[hybrid DFT (HSE06)] gallium(III) arsenide, substitutional sodium on the gallium site, charge -2 (remark: its small supercell probably lowers the symmetry): smallest eigenvalue of the on-site force-constant matrix of Na = 5.4 eV/Å², on-site force constant of Na along the intermediate principal axis = 5.5 eV/Å², on-site force constant of Na along the stiffest direction = 5.5 eV/Å²
[DFT-PBEsol] tetragonal (P42/nmc) ZrO2 with Ti on 6.25% of the cation sites, clamped to the polar phase's (111) plane at 0% biaxial strain, in its own lowest orientation, one quasi-random Zr30Ti2O64 cell (remark: not checked against measurements): shortest cell edge in the pseudocubic setting = 5.066 angstrom, length of the middle pseudocubic axis = 5.077 angstrom, length of the longest pseudocubic cell edge = 5.195 angstrom
[transition-state theory on ωB97M-V//r2SCAN+rVV10] amorphous SiO2 with 4.1 OH per nm², reaction O-H* + HfCp2Cl2 → O-Hf(C5H5)Cl2* + CpH (HfCp2Cl2 = dichlorobis(cyclopentadienyl)hafnium) at a full inhibitor layer of bis(dimethylamino)dimethylsilane (bound by SiMe2(NMe2)2 + H* → SiC4H12N* + C2H7N; 2.1 per nm²), 1.45 nm² cell, gas at 10 Pa (remark: not checked against measurements; one patch of a glass that a learned potential made; the slab has a lower form; with estimated vibrations): log10 of the net turnover frequency in s⁻¹ at 150 °C, neglecting competing reactions = -19.3, log10 of the net turnover frequency in s⁻¹ at 250 °C, neglecting competing reactions = -16.2, log10 of the net turnover frequency in s⁻¹ at 350 °C, neglecting competing reactions = -14.1
[HSE06 on r2SCAN geometries] a-InGaZnO4 model prepared by cooling at 3 K/ps, O atom (bonded to 2 In, 1 Ga and 1 Zn; 3.91 Å from the defect) at an O vacancy holding one H (charge +1; as H on metal; the missing O was bonded to 2 Ga and 1 Zn; nearest metals Ga at 1.7 Å, Zn at 1.8 Å, Ga at 2.1 Å, Zn at 3.6 Å and In at 3.6 Å) (remark: such values missed their lab check; a learned potential made the glass; includes a lasting rearrangement of the glass): electric quadrupole coupling constant C_Q of the O-17 nucleus = -2.50 MHz
[HSE06 ΔSCF on r2SCAN+rVV10 geometries] pristine (0001) facet of α-phase Al2O3, Cl atom (bonded to Si; one of 3 alike) of intact adsorbed SiCl4, coverage 0.73 per nm² (remark: not checked against measurements; at best metastable, as a reacted form is lower): Cl 2p3/2 binding energy shift relative to Cl bonded to Si in gas-phase SiCl4 = -0.40 eV
[DFT (r2SCAN)] ruthenium aluminide [Pm-3m], in tension along [221], other stresses relaxed (remark: run without spin, though a magnetic state lies lower at the highest stress; past the first instability in r2SCAN): lateral strain ε_lat parallel to [1-10] at 15% axial extension = -2.7 %, lateral strain ε_lat parallel to [1-10] at 17.5% axial extension = -3.3 %, lateral strain ε_lat parallel to [1-10] at 20% axial extension = -3.9 %, lateral strain ε_lat parallel to [1-10] at 22.5% axial extension = -4.5 %
[ωB97M-V//ωB97X-D3(BJ)] reaction Zn(SH)2(g) + e⁻ → Zn(SH)⁻(g) + SH(g) (remark: not checked against measurements): thermochemical reaction threshold ΔE(0 K) = 1.83 eV
[HSE06 ΔSCF on r2SCAN geometries] monoclinic HfO2 [P21/c], C on O's site next to Sn on Hf's site, charge -2, on the O site with 4 Hf at 2.14 to 2.25 Å, atom: C with 1 Sn at 2.05 Å, 3 Hf at 2.16 to 2.18 Å and 1 O at 2.62 Å, part of the defect (remark: such values missed their lab check): C 1s core-level binding energy shift relative to interstitial C in charge state +4 = -11.93 eV